Computed values

Formula	System	Method	Remark	Local magnetic moment of the ejected fragment (atomic spheres) at 149.56 fs [μB]	Local magnetic moment of the ejected fragment (atomic spheres) at 190.7 fs [μB]	Local magnetic moment of the ejected fragment (atomic spheres) at 233.14 fs [μB]	Local magnetic moment of the ejected fragment (atomic spheres) at 281.46 fs [μB]
hydroxylated monoclinic HfO2(001), with 7.6 bridging OH per nm², then modified (OH replaced by Br: 0.9 per nm²)	recoil ejection of HfBr from the surface, outward normal recoil of the entire HfBr group, E = 17.0 eV (6 Hf-O bonds to the substrate, Hf depth 2.44 Å from the topmost atom), 1.06 nm² lateral cell, 0 K, 1 trajectory, ejected fragment = kicked atoms + ligands carried along − any that split off	r2SCAN molecular dynamics	may be off, as the trajectory didn't conserve energy well	0.00	0.00	0.00	0.00